r2SCAN+rVV10 predicts that a surface Ru atom (bonded to 9 Ru, and to S of the adsorbate; level with the adsorbate-free surface's top heavy atom; one of 2 alike) beside reacted BuSH (split into C4H9S (on Ru) and H (on Ru)) on clean Ru(0001) (θ = 0.99 nm⁻²) (remark: other products may be lower) has a minimum bond distance r$_{min}$(Ru–Ru) of 2.59 Å, a maximum Ru–Ru bond length of 2.80 Å and a surface–adsorbate Ru–S bond length of 2.31 Å.